| Compound | Symmetry | Case | Functional | Remark | Result |
|---|---|---|---|---|---|
| Nb₅Mo | C2/m | - | HSEsol | - | DOS near EF (about ±0.4 eV) 0.998 states/eV per atom |
| MnAsSe₄ | P-1 | - | mBEEF | - | DOS near EF (about ±0.4 eV) 0.290 states/eV per atom; spin polarisation in the vicinity of the Fermi level 8.38 %; maximum spin magnetic moment on a single atom 3.222 μB |
| WTi₂IrO₈ | Cmm2 | - | PBEsol+U | - | DOS near EF (about ±0.4 eV) 0.198 states/eV per atom |
| Mo2CrMn3 | R-3m | - | r²SCAN | - | DOS near EF (about ±0.4 eV) 1.245 states/eV per atom |
| Pd3NiSe4 | P42/m | neutral Ni interstitial, 32-atom cell | r2SCAN+rVV10 | doubtful: the average over energy may be far from the value at the Fermi level itself, and can even change the other way | DOS near EF (about ±0.4 eV) 0.344 states/eV per atom |
| Ti₂TaCo₈Al | Pmm2 | Zr-on-Ti substitution (next to 2 Al, 12 Co and 2 Ti), 1 in every 4 substituted | GGA-PBEsol | - | DOS near EF (about ±0.4 eV) 1.359 states/eV per atom; maximum spin magnetic moment on a single atom 0.371 μB |
| Co₃AgCu₂ | Pm | - | r²SCAN | - | DOS near EF (about ±0.4 eV) 0.660 states/eV per atom; spin polarisation in the vicinity of the Fermi level -58.33 %; VRH shear modulus G 43.98 GPa; Young's modulus E in the Hill approximation 120.8 GPa; maximum spin magnetic moment on a single atom 1.984 μB; Voigt-Reuss-Hill Poisson ratio ν_VRH 0.373 |
| Ti₅Si₃N | P6₃/mcm | neutral N-on-Si antisite defect, 36-atom supercell | r²SCAN | - | DOS near EF (about ±0.4 eV) 0.496 states/eV per atom |